Relaxed structures from a DFT study of N on P's site next to interstitial H in GaP (F-43m)

They can include metastable forms, forms that only their symmetry keeps from distorting, and reference structures, such as a clean host or a free molecule. Many lattices were held, and may come from another functional. Learned potentials proposed many of the starting structures, and made any amorphous part.

A supercell with the defect (32 Ga, 1 H, 1 N and 31 P atoms, charge +1), relaxed in r2SCAN:
65
Lattice="0 0 10.9039 0 10.9039 0 -10.9039 0 0" pbc="T T T"
Ga -10.896 0.001 0.037
Ga -5.458 5.464 0.032
Ga -8.169 8.191 0.001
Ga -5.393 0.057 0.202
H -3.719 1.713 1.013
P -9.521 1.359 1.367
P -6.754 4.019 1.373
P -1.315 4.129 1.381
P -9.522 6.831 1.383
P -4.091 6.831 1.364
P -6.82 9.534 1.403
P -1.432 9.598 1.371
N -4.317 1.124 1.602
Ga -2.924 0.052 2.675
Ga -5.393 2.524 2.669
Ga -10.895 2.689 2.725
Ga -8.155 5.409 2.726
Ga -2.76 5.459 2.722
Ga -5.479 8.151 2.749
Ga -0.044 8.199 2.727
Ga -8.205 10.878 2.753
P -1.432 1.355 4.032
P -4.093 4.017 4.029
P -6.82 1.324 4.095
P -9.547 4.072 4.083
P -6.828 6.788 4.103
P -1.382 6.807 4.084
P -9.569 9.526 4.104
P -4.132 9.534 4.096
Ga -0.043 0 5.431
Ga -8.168 2.725 5.439
Ga -2.723 2.73 5.439
Ga -5.45 5.412 5.424
Ga -10.9 5.459 5.436
Ga -2.731 8.189 5.441
Ga -8.19 8.169 5.461
Ga -5.479 10.881 5.478
P -9.521 1.343 6.798
P -4.092 1.362 6.799
P -6.808 4.075 6.816
P -1.357 4.092 6.799
P -9.546 6.811 6.819
P -4.111 6.833 6.797
P -6.829 9.527 6.842
P -1.382 9.546 6.822
Ga -10.849 2.748 8.126
Ga -2.705 5.506 8.124
Ga -8.155 0 8.221
Ga -2.76 0.004 8.17
Ga -5.458 2.694 8.166
Ga -8.162 5.461 8.169
Ga -10.9 8.194 8.171
Ga -5.451 8.206 8.218
P -1.316 1.344 9.5
P -9.518 4.094 9.536
P -4.117 4.137 9.493
P -1.357 6.831 9.537
P -6.754 1.352 9.611
P -6.808 6.813 9.555
P -9.548 9.547 9.557
P -4.093 9.601 9.612
Ga -2.373 3.089 10.539
Ga -8.162 2.73 10.9
Ga -10.849 5.504 10.881
Ga -2.723 8.191 10.899

A supercell with the defect (32 Ga, 1 H, 1 N and 31 P atoms, charge +1), relaxed in HSE06:
65
Lattice="0 0 10.9039 0 10.9039 0 -10.9039 0 0" pbc="T T T"
Ga -10.896 -0.001 0.039
Ga -5.457 5.462 0.034
Ga -8.168 8.19 0.001
Ga -5.394 0.057 0.209
H -3.725 1.71 1.012
P -9.522 1.36 1.366
P -6.754 4.017 1.374
P -1.314 4.132 1.383
P -9.521 6.833 1.383
P -4.09 6.831 1.363
P -6.821 9.533 1.404
P -1.435 9.599 1.373
N -4.319 1.123 1.6
Ga -2.931 0.054 2.671
Ga -5.393 2.517 2.666
Ga -10.896 2.686 2.727
Ga -8.156 5.408 2.726
Ga -2.761 5.458 2.724
Ga -5.476 8.15 2.75
Ga -0.042 8.198 2.726
Ga -8.205 10.878 2.753
P -1.435 1.352 4.031
P -4.096 4.015 4.026
P -6.821 1.323 4.096
P -9.549 4.072 4.083
P -6.828 6.787 4.102
P -1.381 6.807 4.083
P -9.569 9.526 4.104
P -4.131 9.534 4.096
Ga -0.042 0 5.432
Ga -8.168 2.726 5.44
Ga -2.722 2.731 5.439
Ga -5.45 5.41 5.425
Ga -10.899 5.459 5.438
Ga -2.728 8.189 5.441
Ga -8.186 8.17 5.46
Ga -5.476 10.881 5.479
P -9.52 1.343 6.797
P -4.09 1.363 6.799
P -6.808 4.075 6.819
P -1.358 4.094 6.799
P -9.544 6.812 6.818
P -4.113 6.836 6.794
P -6.828 9.529 6.843
P -1.381 9.546 6.823
Ga -10.849 2.747 8.123
Ga -2.709 5.509 8.121
Ga -8.156 0.001 8.222
Ga -2.761 0.002 8.171
Ga -5.457 2.691 8.168
Ga -8.164 5.46 8.17
Ga -10.899 8.192 8.171
Ga -5.451 8.206 8.22
P -1.314 1.343 9.498
P -9.521 4.094 9.536
P -4.117 4.138 9.491
P -1.358 6.831 9.536
P -6.754 1.351 9.613
P -6.808 6.812 9.555
P -9.549 9.547 9.558
P -4.096 9.603 9.615
Ga -2.36 3.101 10.529
Ga -8.163 2.731 10.899
Ga -10.849 5.506 10.884
Ga -2.722 8.191 10.899

A supercell with the defect (32 Ga, 1 H, 1 N and 31 P atoms, charge +1), relaxed in PBEsol:
65
Lattice="0 0 10.9039 0 10.9039 0 -10.9039 0 0" pbc="T T T"
Ga -10.896 0 0.04
Ga -5.459 5.464 0.034
Ga -8.169 8.19 0
Ga -5.391 0.059 0.209
H -3.709 1.721 1.005
P -9.519 1.359 1.367
P -6.754 4.018 1.376
P -1.313 4.131 1.384
P -9.521 6.831 1.383
P -4.09 6.831 1.363
P -6.821 9.532 1.403
P -1.434 9.597 1.374
N -4.314 1.124 1.601
Ga -2.93 0.053 2.673
Ga -5.391 2.517 2.667
Ga -10.896 2.686 2.727
Ga -8.157 5.407 2.726
Ga -2.76 5.458 2.723
Ga -5.477 8.15 2.748
Ga -0.042 8.197 2.727
Ga -8.204 10.877 2.753
P -1.434 1.352 4.033
P -4.094 4.015 4.027
P -6.821 1.323 4.097
P -9.55 4.072 4.083
P -6.829 6.787 4.101
P -1.381 6.806 4.084
P -9.569 9.525 4.104
P -4.133 9.532 4.097
Ga -0.042 -0.001 5.432
Ga -8.169 2.726 5.44
Ga -2.722 2.731 5.439
Ga -5.451 5.411 5.422
Ga -10.9 5.459 5.438
Ga -2.729 8.188 5.442
Ga -8.187 8.171 5.459
Ga -5.477 10.882 5.48
P -9.521 1.343 6.798
P -4.09 1.363 6.799
P -6.808 4.076 6.817
P -1.358 4.093 6.799
P -9.544 6.812 6.818
P -4.115 6.836 6.794
P -6.829 9.528 6.842
P -1.381 9.545 6.824
Ga -10.851 2.75 8.126
Ga -2.708 5.507 8.123
Ga -8.157 0 8.222
Ga -2.76 0.003 8.172
Ga -5.459 2.692 8.166
Ga -8.164 5.461 8.168
Ga -10.9 8.192 8.171
Ga -5.451 8.207 8.219
P -1.313 1.342 9.499
P -9.519 4.094 9.536
P -4.122 4.141 9.489
P -1.358 6.831 9.536
P -6.754 1.35 9.612
P -6.809 6.813 9.554
P -9.55 9.547 9.558
P -4.094 9.602 9.614
Ga -2.369 3.097 10.533
Ga -8.163 2.731 10.899
Ga -10.851 5.504 10.88
Ga -2.722 8.191 10.899

A supercell with the defect (32 Ga, 1 H, 1 N and 31 P atoms, charge +1), relaxed in RPBE:
65
Lattice="0 0 10.9039 0 10.9039 0 -10.9039 0 0" pbc="T T T"
Ga -5.46 5.464 0.035
Ga -8.169 8.191 0
Ga -10.895 10.902 0.042
Ga -5.39 0.061 0.195
H -3.701 1.73 0.996
P -9.518 1.36 1.366
P -6.756 4.02 1.376
P -1.316 4.127 1.39
P -9.52 6.832 1.385
P -4.09 6.832 1.363
P -6.818 9.536 1.399
P -1.431 9.595 1.375
N -4.301 1.138 1.587
Ga -2.917 0.054 2.672
Ga -5.39 2.531 2.665
Ga -10.895 2.684 2.728
Ga -8.158 5.408 2.726
Ga -2.762 5.459 2.725
Ga -5.477 8.152 2.748
Ga -0.042 8.196 2.726
Ga -8.202 10.878 2.752
P -1.431 1.351 4.035
P -4.096 4.018 4.03
P -6.818 1.327 4.094
P -9.551 4.072 4.084
P -6.829 6.788 4.102
P -1.381 6.805 4.085
P -9.569 9.526 4.104
P -4.129 9.535 4.095
Ga -0.042 0 5.433
Ga -8.169 2.726 5.439
Ga -2.722 2.732 5.44
Ga -5.451 5.411 5.424
Ga -10.901 5.458 5.44
Ga -2.729 8.189 5.441
Ga -8.188 8.17 5.46
Ga -5.477 10.882 5.478
P -9.52 1.341 6.798
P -4.09 1.363 6.798
P -6.81 4.075 6.818
P -1.36 4.091 6.802
P -9.546 6.81 6.819
P -4.116 6.836 6.794
P -6.829 9.528 6.842
P -1.381 9.545 6.824
Ga -10.853 2.743 8.128
Ga -2.713 5.505 8.124
Ga -8.158 0 8.222
Ga -2.762 0.001 8.17
Ga -5.46 2.69 8.165
Ga -8.166 5.46 8.17
Ga -10.901 8.19 8.172
Ga -5.451 8.205 8.219
P -1.316 1.336 9.502
P -9.523 4.093 9.537
P -4.126 4.137 9.493
P -1.359 6.828 9.538
P -6.756 1.35 9.61
P -6.81 6.812 9.554
P -9.551 9.545 9.558
P -4.096 9.6 9.612
Ga -2.375 3.09 10.54
Ga -8.164 2.732 10.898
Ga -10.853 5.502 10.886
Ga -2.722 8.19 10.898
